Formula, Symmetry, System, Method, Remark, Result
TiAu2Al, Fm-3m, -, DFT-PBEsol, -, heat of formation -0.5 eV/atom
ordered Ca₄Sn₀.₅Ge₀.₅P, "I4/mmm, #139", -, r²SCAN+SOC, -, V/N 30 Å^3/atom
sinoite (Si₂N₂O), -, -, DFT-HSE06, -, computed VBM–CBM gap 6.6 eV
CdGa₂Te₄, "R3̄m, #166", -, r²SCAN+D3(BJ), -, heat of formation -0.4 eV/atom
Mg₂ZrO₄, "C2/m, #12", -, r²SCAN+D3(BJ)-ATM, -, average electron effective mass 0.83 mₑ
AgMnCdAlO4, I-4, -, DFT (LDA), -, density of states within about 0.4 eV of the Fermi energy 0.390 states/eV per atom; degree of spin polarisation around E_F 93.37 %; highest spin magnetic moment among all atomic sites 4.493 μ_B
AlNiF6, R-3, -, DFT (LDA), -, magnetic moment per atom 0.1 μB/atom
SrCuNiP₂, "I4̄m2, #119", -, PBEsol+DMFT, -, largest long-lived d-shell local moment in the paramagnetic state 0.071 μ_B; highest instantaneous on-site magnetic moment of the d electrons 0.954 μ_B; effective mass enhancement 1.198
ordered GaP₀.₅As₀.₂₅Sb₀.₂₅, "P3m1, #156", -, WC, -, heat of formation -0.2 eV/atom
Ag₃GaP₂O₈, "C2/m, #12", -, MACE-MPA-0 (machine-learned potential), without LO-TO splitting, top zone-centre optical mode 1053 cm^-1
Ge₂MnSe₄, "R3̄m, #166", pressurized to 1 GPa, DFT (LDA), -, magnetic moment per atom 0.5 μB/atom
MgCd2ZnS4, Pm, -, AM05+U+SOC, -, hole effective mass (harmonic mean over directions) 0.536 mₑ
SrMgNH, "R3m, #160", -, DFT-PBEsol, -, heat of formation -0.6 eV/atom
Sc₂BiS₄, "C2/m, #12", -, DFT-r2SCAN, -, heat of formation -1.6 eV/atom
Cs₂PdF₃Cl, "Amm2, #38", -, DFT-PBEsol, -, computed E_g^dir 1.878 eV
ordered Hg₀.₄Zn₀.₆S₀.₆Se₀.₄, "R3m, #160", -, DFT-r2SCAN, -, V/N 23 Å^3/atom